First-principles data

HfFeIrIn [F-43m], +2.4% (110) biaxial strain, out-of-plane dimension fixed | AM05 | electronic density of states near the Fermi level (within about 0.2 eV): 0.331 states/eV per atom | average v_F: 2.259 10⁵ m/s
Ag2CuSnS4 [I-4] | PBEsol | electronic density of states near the Fermi level (within about 0.2 eV): 0.591 states/eV per atom | Hill-averaged shear modulus G_H: 16.86 GPa | modulus of elasticity (Hill average): 46.90 GPa | C11: 84.57 GPa | C12: 67.54 GPa | C13: 64.52 GPa
IrSnSe4 [C2/m], (100) in-plane biaxial strain of +1.6% | r2SCAN | electronic density of states near the Fermi level (within about 0.2 eV): 0.625 states/eV per atom
Ru5Pt3 [P-6m2] | r2SCAN | electronic density of states near the Fermi level (within about 0.2 eV): 1.067 states/eV per atom